DFT results

MS1 run on (100)-oriented tetragonal FeLaCN surface (P4/nmm), d_slab = 5.4 Å finished: electron work function = 2.70 eV